Computed values

DFT-r2SCAN predicts that barium zincate (BaZnO$_{2}$) (space group P3$_{1}$21) has a Zn quadrupolar coupling constant C$_{Q}$ (absolute value) of 18.6 MHz, a highest NQR transition frequency for Zn of 5.47 MHz, an oxygen electric field gradient (V$_{zz}$) of 7.10 ×10²¹ V/m², a η$_{Q}$(O) of 0.14, an O quadrupolar coupling constant C$_{Q}$ (absolute value) of 4.40 MHz and a highest NQR transition frequency for O of 1.31 MHz.
DFT-r2SCAN predicts that Ga$_{2}$Ag$_{4}$Mg$_{3}$ (space group C2/m) has a Re(ε) at 633 nm of -16 and an imaginary dielectric function ε$_{2}$(633 nm) of 21.